pristine W(110), reaction MoO2Cl2 → MoO2Cl* + Cl* at a full inhibitor layer of acetic acid (bound by AcOH → C2H3O2* + ½ H2; 7.4 per nm²), in-plane cell area 1.48 nm², pressure of the gas 10 Pa | transition-state theory on rev-vdW-DF2//r2SCAN+rVV10 (remark: not checked against measurements; from a constrained structure, not a true saddle; the adsorbed precursor is ionized, so this holds only at about one per cell; the inhibitors move aside, over an unknown barrier; the product can fall back, so it assumes a further step that takes 1 s; with estimated vibrations) | log10 of the site-normalized net reaction rate in s⁻¹ at 250 °C, with competing channels neglected -21.0 | log10 of the site-normalized net reaction rate in s⁻¹ at 400 °C, with competing channels neglected -19.5 | log10 of the site-normalized net reaction rate in s⁻¹ at 550 °C, with competing channels neglected -18.5
a-InGaZnO4 (6.9 OH/nm²), F atom (bonded to C; one of 2 alike) of intact adsorbed CF2, adsorbed at a surface density of 0.86 × 10¹⁴ per cm² | r2SCAN on r2SCAN+rVV10 geometries (remark: one small patch, and a learned potential made the glass; the surface is metastable, as it has a lower form; a bond of the surface opens) | F Bader charge (ground state) -0.68 e | q_Bader(F) with the core hole (hole charge included) 0.05 e | core-hole-induced increase in the adsorbate's Bader electron count (overestimates CT) 0.35 | CLS_max − CLS_min for F 1s over like atoms (initial state) 0.11 eV